{"compound": "otherwise hydrogen-saturated 2×1 silicon (001) surface", "system": "band of the symmetric B-H stretch of BH2 bonded to Ge and Si (one mode per cell) at the reacting site after the step B2H6(g) → BH3* + BH3(g) (at the two atoms of one dimer (bare Si and bare Ge)), cell area 2.4 nm²", "method": "rev-vdW-DF2", "remark": "not checked against measurements; the product may have lower forms", "IR band intensity per simulation cell (electric field along the surface normal) [km/mol]": 20}
{"compound": "SiO2 (amorphous, surface OH: 4.1 nm⁻²)", "system": "band of the O-H stretch of weakly hydrogen-bonded OH bonded to Si (one mode per cell) at the reacting site after the step O-H* + SiHCl3 → O-SiHCl2* + HCl, cell area 1.5 nm²", "method": "PBEsol", "remark": "not checked against measurements; one small patch, and a learned potential made the glass; the product may have lower forms", "IR band intensity per simulation cell (electric field along the surface normal) [km/mol]": 41}